pristine monoclinic HfO$_2$($\bar{1}$11), surface Hf atom (bonded to 6 O, and to S of the adsorbate; 1.1 Å below the adsorbate-free surface's top heavy atom) beside intact adsorbed BuSH, coverage 0.76 per nm² by r2SCAN on r2SCAN+rVV10 geometries -> ground-state QTAIM charge of Hf 2.62 e, Bader charge on core-ionised Hf, counting the hole's positive charge 2.71 e
thermal ALD of Cu on Cu(111) from Cu(hfac)(cod), then O2, then H2, doses: 10 Pa for 2 s then 100 Pa for 10 s then 100 Pa for 10 s, with 5 s purges, cod: 1,5-cyclooctadiene, hfac: hexafluoroacetylacetonate by a mean-field microkinetic model on rev-vdW-DF2 (worse than guessing on published processes) (remark: this model missed its lab check; the precursor already loosens a ligand as it lands; the model has no sink for the precursor's carbon, so any that stays limits growth; saturation is unsure, as dense layers rebuild the surface; self-limited growth, with solid C favoured) -> net growth per cycle of copper at a deposition temperature of 200 °C 2.5 atoms/nm², net growth per cycle of copper at a deposition temperature of 300 °C 5.1 atoms/nm²
H-Ge(110) surface with each top Ge atom singly terminated, etch step (*Ge)(*GeH)2Ge• + CH3F(g) → (*Ge)(*GeH)2GeF + CH3(g) (the dangling bond taking F from CH3F), 1.36 nm² cell by transition-state theory on RPBE//r2SCAN+rVV10 (remark: r2SCAN+rVV10 missed its lab check on barriers; semilocal DFT tends to lower or remove radicals' barriers) -> log₁₀ of the barrier-crossing rate (s⁻¹ per free site) from the gas phase at 25 °C and 1 Torr -13.7, log₁₀ of the barrier-crossing rate (s⁻¹ per free site) from the gas phase at 250 °C and 1 Torr -6.1, log₁₀ of the barrier-crossing rate (s⁻¹ per free site) from the gas phase at 600 °C and 1 Torr -1.8
(110)-oriented molybdenum with 4.8 × 10¹⁴ sulfur atoms/cm² added to its bare surface, recoil ejection of S from the surface, kick along the outward normal to the S atom, which has 3 S-Mo bonds to the surface and is outermost, 0.84 nm² cell at 0 K, one trajectory after a recoil of 6.297 eV by r2SCAN molecular dynamics -> mag. moment on the S (atomic spheres, 8.9 fs) 0.00 Bohr magnetons, mag. moment on the S (atomic spheres, 19.91 fs) 0.00 Bohr magnetons, mag. moment on the S (atomic spheres, 35.28 fs) 0.67 Bohr magnetons, mag. moment on the S (atomic spheres, 52.91 fs) 0.86 Bohr magnetons, mag. moment on the S (atomic spheres, 82.58 fs) 1.00 Bohr magnetons
reaction Ni(CH2CHCH2)(Cp)* → Ni(CH2CHCH2)* + (Cp)* on Ni/Si-terminated NiSi(111) precovered with 2.6 N(CH3)2 per nm², 1.16 nm² cell by RPBE//rev-vdW-DF2 (remark: the barrier may be too high, as the path starts above the reactants' lowest state; the layer rearranges into a higher form than its reference, and a lower one may exist; any barrier to entering the layer is left out) -> transition-state energy relative to the gas-phase reactant 1.78 eV
amorphous Ga-Zn-O with Ga:Zn = 1:1, Zn atom (bonded to 4 O; 3.76 Å from the defect) at interstitial H (charge +1; as a hydroxyl; nearest metals Zn at 2.5 Å, Ga at 2.5 Å, Zn at 2.5 Å, Zn at 2.6 Å and Ga at 2.8 Å) by HSE06 on r2SCAN geometries (remark: such values missed their lab check; a learned potential made the glass; includes a lasting rearrangement of the glass) -> ⁶⁷Zn C_Q -18.3 MHz
sinoite (disilicon dinitride oxide), copper-on-silicon substitution, net spin 3 μB at charge 0 and 2 μB at charge -1 by HSE06 + one-dimensional multiphonon theory (remark: the carrier moves to other atoms on the way, and a lower barrier may exist; near or past the s-wave limit, so it only shows fast capture; depends on where the coupling is taken; such values missed their lab check badly, and real capture can be far faster) -> direct nonradiative multiphonon hole capture cross section at T = 300 K, initial charge state -1 2.6e-13 cm², direct nonradiative multiphonon hole capture cross section at T = 150 K, initial charge state -1 4.7e-13 cm², direct nonradiative multiphonon hole capture cross section at T = 450 K, initial charge state -1 2e-13 cm², direct multiphonon rate coefficient for hole capture at T = 300 K into the defect with initial charge q = -1 2e-06 cm³/s, apparent activation energy E$_σ$ for hole capture at charge -1, from the cross-section near 300 K -0.02 eV
titanium aluminide [P4/mmm, no. 123], L10 structure, in biaxial tension in (110), equal strains in the plane, free along its normal by r2SCAN (remark: past the first instability in r2SCAN) -> ΔV/V$_0$ at 6% biaxial strain 8.6 %, ΔV/V$_0$ at 8% biaxial strain 11.8 %, ΔV/V$_0$ at 10% biaxial strain 15.1 %, ΔV/V$_0$ at 12% biaxial strain 18.6 %, ΔV/V$_0$ at 14% biaxial strain 22.0 %, ΔV/V$_0$ at 16% biaxial strain 25.4 %